Simulation summary

| Crystal | Symmetry | Case | Method | Remark | Result | lab value |
|---|---|---|---|---|---|---|
| cubic TiPdZnAl | F-43m | neutral palladium-on-zinc antisite defect (PdZn), 32-atom supercell, referenced to the pure elements | r2SCAN | - | defect formation energy -1.27 eV | - |
| Na2FeBr4 | Cmmm | Cl substituting for Br (5-fold site), 12.5% Cl | r²SCAN+rVV10 | doubtful: the cells may be in different spin or electronic states, so their differences needn't come from the stated change | computed widest gap near the Fermi level 0.969 eV; computed gap between filled and empty levels 0.950 eV | - |
| orthorhombic ordered Mg0.5Hg0.5Se(100) surface | Pna21 | film 11.1 angstroms in thickness | TM | - | electron affinity 4.30 eV | - |
| SnGa2O4 | Ama2 | N substituting for O (site 1 of 3), 1 in 24 | MACE-MPA-0 (machine-learned potential) | - | substitution energy 3.70 eV | - |
| triclinic CsVSSe2(010) surface | P-1 | film 19.7 angstroms in thickness | r2SCAN | - | largest spin moment on one atom 1.446 μB | - |
| ecandrewsite (ZnTiO3) | - | magnesium substituting for titanium (MgTi), 1-in-8 replacement | PBEsol | doubtful: the moment doesn't fit the electron count, so bands are partly filled on this k-mesh | computed widest gap near the Fermi level 2.978 eV; computed gap between filled and empty levels 0.000 eV | undoped ZnTiO3 (R-3): band gap = 3.06 eV |
| trigonal LiLuSTe(11-20) surface | P3m1 | film 10.2 angstroms in thickness | PBEsol | - | surface energy 0.63 J/m2 | - |
| Ag2TeSe4 | Pbam | V substituting for Te, 1 in 4 | MACE-MPA-0 (machine-learned potential) | - | substitution energy -1.65 eV | - |